Calculations on monoclinic YPb₂NbO₆ in C2/m, no. 12 with PBEsol yield a lowest optical phonon frequency at Γ (imaginary shown as negative) of -50.27 cm-1, an average ε∞ of 6.640 and a long-wavelength index of refraction (isotropic average) of 2.577.